Sn6 supported on 4H-SiC(0001) with one H bonded to every surface Si atom (most stable structure that is 3D or stands on the surface) was studied in r2SCAN+rVV10, where its shortest Sn-Sn internuclear distance in the cluster equals 2.86 Å, its d_min(H_surf) equals 2.93 Å, its Bader charge transfer from the cluster to the support (positive when the cluster loses electrons) equals 0.04 e, its net Hirshfeld spin moment of the cluster equals 0.0 μB and its adhesion energy relative to the free cluster frozen in its supported geometry (positive = bound) equals 0.45 eV.
Sn_4 on O-terminated TiN(111), O filling every site of the next N layer (most stable flat-lying geometry) was studied in r2SCAN+rVV10 (remark: an idealized termination), where its shortest Sn-Sn internuclear distance in the cluster equals 3.00 Å, its d_min(O_surf) equals 2.20 Å, its Bader charge transfer from the cluster to the support (positive when the cluster loses electrons) equals 1.67 e, its net Hirshfeld spin moment of the cluster equals 0.0 μB and its adhesion energy relative to the free cluster frozen in its supported geometry (positive = bound) equals 3.12 eV.